First-principles data

crystal; space group; system; theory; remark; result
Ti2AlN; P6_3/mmc, no. 194; vacancy-assisted zinc migration, on Al's site, paired with a vacancy of Al; r2SCAN; "not checked against measurements; activation energies built on it missed their lab check"; "in-plane migration barrier, (001) plane 0.76 eV; energy of the highest solute–vacancy exchange transition state above the lowest-energy solute–vacancy pair 0.70 eV"
rutile SnO2; P4_2/mnm, no. 136; tin-site nickel (Ni_Sn), charge -1, spin 3/2, about D2h symmetry, nucleus: Sn with 6 O at 2.06 to 2.07 Å, 5.74 Å from the atom with the most spin, mean of 8 alike; PBEsol on HSE06 geometries; the ground state is unsure; spin density integrated over the atom's Voronoi cell 0.000 electrons
alpha-quartz SiO2; P3221; C on Si's site next to interstitial F, net spin 1 μB at charge -2 and 0 μB at charge -3; HISS; "it has rearranged away from the named sites; the pair isn't bound at some charges; an unsure charge correction; this method missed its lab check"; "trap level Et − Ev (3-/2-) 8.13 eV; trap depth Ec − Et (3-/2-) 0.85 eV"
bare Pt(111) surface; -; "reaction OMe* → H2C=O* + H* (ligand's decomposition on a metal; following MeOH → OMe* + H), 1.07 nm² cell"; rev-vdW-DF2//r²SCAN+rVV10; "not checked against measurements; its electronic state is in doubt"; "reaction energy -0.19 eV; energy of reaction to the product, lowest-energy site found -0.37 eV"
bixbyite In2O3; Ia-3; Zr on In's site next to interstitial F, charge +1, spin 1/2, on the In site with 6 O at a mean 2.19 Å, about C1 symmetry, nucleus: F with 1 Zr at 2.09 Å, 1 In at 2.17 Å and 1 O at 2.23 Å, part of the defect, 2.23 Å from the atom with the most spin; HSE06; "a lower, rearranged state exists; in a test radical the isotropic part was over 25% off the all-electron value"; "¹⁹F principal hyperfine coupling constant (smallest in magnitude) 2.99 MHz; principal value of A(¹⁹F) with the second-largest magnitude 6.38 MHz; principal value of A(¹⁹F) with the largest magnitude 431 MHz; core-polarization contribution to the isotropic ¹⁹F hyperfine constant -99.1 MHz"
interstitial H near the interface of SiO2 on 4H-SiC(11-20); -; 1.8 Å into the amorphous SiO2 from interface 1, bonded to 1 O at charge +1, bonded to 1 O at charge -1; HSE06; "one site in one model; shallow levels aren't counted; its rebonding leaves an atom further out short of a bond; the defect moves or rebonds away from this site; the H stays a proton, with its electrons on the stack's own atoms; its depth differs with its charge"; "stable charge state in the p-type limit (EF at the top of the 4H-SiC valence band) 1 e; thermodynamically stable charge state with the Fermi level at the 4H-SiC CBM -1 e"
unpassivated GaN(10-10) surface; -; etch step CF3I(g) → CF3 (on 1 Ga) + I (on 1 Ga), where the CF3 is held only through its F, with no bond from its C to the surface (CF3I breaking its C-I bond), 0.99 nm² cell; RPBE//r²SCAN+rVV10; "not checked against measurements; a far lower form of the product probably exists"; reverse barrier -0.11 eV
aqueous cleavage of the Si-Si bond of Si(OH)3-SiH2PH2 (a cluster model of phosphorus-doped silicon) by OH⁻; -; 3 further explicit waters, etchant at 1 mol/L, associative path; PBE0-D3(BJ)/SMD//B3LYP-D4; "this method missed its lab check; in ωB97M-V/SMD it lies below a neighboring minimum, so is no barrier from that side"; Gibbs energy change from the separated reactants to transition state 2 (Si–Si bond scission) at 25 °C 18.9 kJ mol⁻¹